Computed values

We ran r²SCAN on the nitrogen dangling bond with two Si back-bond neighbors near the interface between nitrided SiO₂ and Si(001) (2.0 Å into the amorphous SiO2 from interface 2, Fermi level at the VBM of Si, against H2 molecules) (remark: one site in one model; not checked against measurements) and found that its E_form(q = -1) with respect to the H-passivated site is 2.29 eV. We ran r²SCAN on a Si dangling bond (backed by three Si, a model of the Pb1 centre) near the interface of Si4O5N2 on Si(001) (1.1 Å into the Si from interface 2, Fermi level at the VBM of Si, against H2 molecules) (remark: one site in one model; not checked against measurements) and found that its E_form(q = +1) with respect to the H-passivated site is 1.16 eV, its E_form(q = 0) with respect to the H-passivated site is 1.01 eV and its E_form(q = -1) with respect to the H-passivated site is 1.89 eV. We ran r²SCAN on a Si dangling bond (backed by two N and one O) near the interface of SiO2 on Si3N4 (0.7 Å into the amorphous Si3N4 from interface 2, Fermi level at the VBM of amorphous Si3N4, against H2 molecules) (remark: one site in one model; its depth differs with its charge; not checked against measurements) and found that its E_form(q = +1) with respect to the H-passivated site is 0.48 eV. We ran r²SCAN on an O dangling bond (backed by one Ge) near the interface of GeO2 on Ge(001) (model 2) (4.3 Å into the amorphous GeO2 from interface 2, Fermi level at the VBM of Ge, against H2 molecules) (remark: one site in one model; not checked against measurements) and found that its E_form(q = -1) with respect to the H-passivated site is 1.68 eV. We ran r²SCAN on a C dangling bond (backed by three Si) near the interface of SiO2 on 4H-SiC(11-20) (0.9 Å into the 4H-SiC from interface 2, Fermi level at the VBM of 4H-SiC, against H2 molecules) (remark: one site in one model; a lower electronic state wasn't relaxed; not checked against measurements) and found that its E_form(q = +1) with respect to the H-passivated site is 2.04 eV.